We ran HSE06 hybrid DFT on monoclinic AuO (space group #12) and found that its calculated electronic band gap of a single layer is 1.04 eV.
We ran r2SCAN+rVV10 on hexagonal Zn2In2S5 (space group #186) and found that its calculated electronic band gap of a single layer is 0.00 eV.
We ran r2SCAN+rVV10 on rhombohedral Sr2ZnAl (space group #160) and found that its calculated electronic band gap of a single layer is 0.00 eV.
We ran HSE06 hybrid DFT on rhombohedral GeSbTe3 (space group #148) and found that its calculated electronic band gap of a single layer is 1.24 eV.
When rhombohedral Ce2SiBr2 (space group #166) is calculated with HSE06 hybrid DFT, the calculated electronic band gap of a single layer is 0.71 eV.
We ran HSE06 hybrid DFT on monoclinic Bi2IrS4Br (space group #12) and found that its calculated electronic band gap of a single layer is 1.62 eV.
When monoclinic C5H4N2O4Zn (space group #14) is calculated with r2SCAN+rVV10, the calculated electronic band gap of a single layer is 3.53 eV.
When rhombohedral CuPt3O8 (space group #166) is calculated with r2SCAN+rVV10, the calculated electronic band gap of a single layer is 0.00 eV and the calculated single-spin-channel gap of an isolated layer is 2.38 eV.
We ran HSE06 hybrid DFT on tetragonal silver tungsten sulfide (space group #111) and found that its calculated electronic band gap of a single layer is 2.30 eV.
When orthorhombic Ta2PtS5 (space group #63) is calculated with r2SCAN+rVV10, the calculated electronic band gap of a single layer is 0.00 eV.
We ran HSE06 hybrid DFT on TaS2 (space group P63/mmc) (layer: kind 2 of 2) and found that its calculated electronic band gap of a single layer is 0.58 eV.
We ran HSE06 hybrid DFT on triclinic YPTeSe3 (space group #2) and found that its calculated electronic band gap of a single layer is 1.60 eV.
We ran r2SCAN+rVV10 on orthorhombic SrAu2SnS4 (space group #23) and found that its calculated electronic band gap of a single layer is 2.79 eV, its calculated minimum direct band gap of the monolayer is 3.00 eV and its calculated monolayer band gap with spin-orbit coupling is 2.61 eV.
When Mn2Ga2S5 (space group P-3m1) is calculated with HSE06 hybrid DFT, the calculated electronic band gap of a single layer is 1.66 eV.
When tetragonal Cu2MoSe4 (space group #121) is calculated with HSE06 hybrid DFT, the calculated electronic band gap of a single layer is 1.65 eV.
We ran HSE06 hybrid DFT on trigonal uranium(IV) phosphite (space group #164) and found that its calculated electronic band gap of a single layer is 3.45 eV.